WC predicts that WMoRhCo5 (Amm2) has a magnetic moment per atom of 0.15 μB/atom. DFT (r2SCAN) predicts that the Ti_Si^0 defect in TiNi2Si2 (I4/mmm) (25-atom cell, chemical potentials of the pure elements) has a formation enthalpy of 2.33 eV. DFT (r2SCAN) predicts that the In_Al defect (8-fold site) in RuRh2Al3 (P4/mmm) (1/12 substitution) has a unit cell dimension a of 3.003 Å, a unit cell dimension c of 8.980 Å, an average of the 8 shortest interatomic distances from the doping site of 2.653 Å and a volume change per atom of 2.229 %. DFT (PBEsol) predicts that a (100) slab of Mo3Al8 (C2/m) (t_film = 4.5 Å) has a DOS within ~0.2 eV of EF of 0.621 states/eV per atom. r2SCAN+SOC predicts that rock-salt niobium carbide (Fm-3m) has a DOS within ~0.4 eV of EF of 0.354 states/eV per atom. hybrid DFT (HSE06) predicts that the Va_Cu^0 defect in CuSbSe (Pnma) (24-atom cell, chemical potentials of the pure elements) (remark: doubtful: it includes the strain energy of another functional's geometry) has a formation enthalpy of 0.70 eV. DFT (PBEsol) predicts that a (11-20) slab of BaMg2Ag4Zn (R-3m) (t_film = 4.6 Å) has an E_surf of 0.75 J/m². MS1 gives the Ge_In defect (site 4 of 4) in CdIn4P4S (R3m) (1/16 substitution) (remark: doubtful: the moment doesn't fit the electron count, so bands are partly filled on this k-mesh) a total spin magnetic moment of the cell of 0.691 μ_B and a largest on-site spin moment of 0.092 μ_B. hybrid DFT (HSE06) gives Ca6MoO8 (I4/mmm) a largest on-site spin moment of 1.626 μ_B. N12 gives the Pt_Pd defect in Ca3PdAg2 (P4/mmm) (1/4 substitution) a ΔE_sub of -0.41 eV. hybrid DFT (HSE06) gives the Va_P^0 defect in SrPt3P (Pm) (30-atom cell, chemical potentials of the pure elements) (remark: doubtful: it includes the strain energy of another functional's geometry) a formation enthalpy of 2.40 eV. HSE06+D3(BJ) predicts that ordered Hf0.5Zr0.25Ti0.25S2 (P1) has a calculated largest eigenvalue gap in the neighborhood of the Fermi level of 1.301 eV and a calculated HOMO-LUMO energy gap ΔEHL of 1.301 eV.